DFT results

Si: silicon with 1 As added and 2 Si removed, structure 804703 / PBEsol / energy relative to the starting structure: -0.16 eV